* BeHg2ZnTe4 (space group R3m), -1.2% biaxial strain in the (10-10) plane: HSE calculated E_gap 0.85 eV